- γ-InSe (R3m) doped with P on 6.25% of the Se sites (1.1×10²¹ cm⁻³), bulk layered crystal, periodic array of neutral dopants, site beside 3 In (in its layer's lower half, along z), at the undoped r2SCAN+rVV10 lattice, site symmetry 3m, no spin-orbit coupling: LAK on r2SCAN+rVV10 geometries (remark: not checked against measurements; another form is close in energy, and other methods may prefer it) number of delocalised holes introduced per dopant 1
- Hg-doped InP (F-43m, 6.1×10²⁰ cm⁻³, 3.12% of In sites substituted), periodic array of neutral dopants, at the undoped r2SCAN+rVV10 lattice, no spin-orbit coupling: LAK on r2SCAN geometries (remark: not checked against measurements) number of delocalised holes introduced per dopant 1
- Be-doped AlSb (F-43m, 5.4×10²⁰ cm⁻³, 3.12% of Al sites substituted), periodic array of neutral dopants, at the undoped r2SCAN+rVV10 lattice, no spin-orbit coupling: TASK on r2SCAN geometries (remark: not checked against measurements) number of delocalised holes introduced per dopant 1
- Si-doped BAs (F-43m, 5.7×10²⁰ cm⁻³, 1.56% of As sites substituted), periodic array of neutral dopants, at the undoped r2SCAN lattice, no spin-orbit coupling: TASK on r2SCAN geometries (remark: not checked against measurements) number of delocalised holes introduced per dopant 1
- InP (F-43m) with Ca on 3.12% of the In sites (6.1×10²⁰ cm⁻³), periodic array of neutral dopants, at the undoped r2SCAN+rVV10 lattice, no spin-orbit coupling: DFT (r2SCAN) (remark: not checked against measurements) number of delocalised holes introduced per dopant 1
- Be-doped SiGe (F-43m, 7.3×10²⁰ cm⁻³, 3.12% of Si sites substituted), ordered alloy, periodic array of neutral dopants, at the undoped r2SCAN lattice, no spin-orbit coupling: TASK on r2SCAN geometries (remark: not checked against measurements) number of delocalised holes introduced per dopant 2
- BAs (F-43m) with Ge on 3.12% of the As sites (1.1×10²¹ cm⁻³), periodic array of neutral dopants, at the undoped r2SCAN lattice, no spin-orbit coupling: DFT (r2SCAN) (remark: not checked against measurements) number of delocalised holes introduced per dopant 1
- Be-substituted BP (F-43m, B-site dopant fraction 3.12%, dopant concentration 1.3×10²¹ cm⁻³), periodic array of neutral dopants, at the undoped r2SCAN lattice, no spin-orbit coupling: DFT (r2SCAN) (remark: not checked against measurements) number of delocalised holes introduced per dopant 1